vacant O site near the amorphous HfO2/monolayer MoS2 interface, distance to interface 2 = 5.0 Å, in a-HfO2, Hf coordination number 3 / HISS (remark: one site in one model; shallow levels aren't counted; the defect moves or rebonds away from this site; a lower structure may be missing) / stable charge across the gap of monolayer MoS2: 2 e
interstitial oxygen near the interface between amorphous Al2O3 and monolayer MoS2, 0.2 Å into the monolayer MoS2 from interface 1, bonded to 1 S at charge 0, bonded to 1 Al + 1 S at charge -2 / HISS (remark: one site in one model; shallow levels aren't counted; includes a wider rearrangement of the stack) / stable charge across the gap of monolayer MoS2: 0.00 e